CH6N3O4Re (P-1), at 2 GPa
functional: rVV10
median of the optical transition energies: 7.228 eV

Hf2ZrSnO8 (P-42m)
functional: TPSS
median of the optical transition energies: 8.412 eV

Ag3AlGa2S6 (P31m, no. 157), ordered P31m structure with 33% unlike-atom pairs
functional: r2SCAN
median of the optical transition energies: 5.259 eV
energy difference ΔE with respect to the P31m arrangement having 67% dissimilar-atom pairs: -0.385 meV/atom

zinc oxide (P3m1, no. 156)
functional: AK13
median of the optical transition energies: 9.918 eV

Pb4O2TeSe (Amm2, no. 38)
functional: r2SCAN
median of the optical transition energies: 3.076 eV

AgBi2S3F (P21/m)
functional: r2SCAN
median of the optical transition energies: 3.816 eV

Sb2S2Se (Immm, no. 71)
functional: MVS
median of the optical transition energies: 2.185 eV

nitrogen (C2221, no. 20), under 2 GPa
functional: r2SCAN+D4
median of the optical transition energies: 11.66 eV